Q: What does LAK + defect scattering theory give for Si on Al's site in RhAl (Pm-3m) (remark: not checked against measurements)?
A: The residual resistivity increase per at.% of defects, dilute limit is 1.47 μΩ cm per at.%.

Task: estimate the LAK + defect scattering theory result for Cu on Si's site in ZrSi2 (Cmcm) (the 4c Si site whose nearest neighbor is Si at 2.60 Å) (remark: not checked against measurements).
Answer: Tr(Δρ_0)/(3c) (c → 0) 22.7 μΩ cm per at.%